| compound | space group | theory | formation energy [eV per atom] |
|---|---|---|---|
| CsAu | I41/acd | DFT (r2SCAN) | -0.32 |
| BiFeInTe4 (bismuth iron indium telluride) | P-1 | r²SCAN+rVV10 | -0.25 |
| Sc2Tc2O7 (scandium technetium oxide) | Fd-3m | DFT (r2SCAN) | -2.60 |
| TaTc3O12 (tantalum technetium oxide) | Im-3m | DFT (r2SCAN) | -1.72 |
| Sr4MgAs8O24I2 | P-3 | r²SCAN+rVV10 | -1.95 |
| NbVS3 (niobium vanadium sulfide) | P-1 | r²SCAN+rVV10 | -1.34 |
| Pb2S (lead sulfide) | C2/m | r²SCAN+rVV10 | -0.41 |
| Hg2Zn3Te5 (mercury zinc telluride) | P-4m2 | r²SCAN+rVV10 | -0.37 |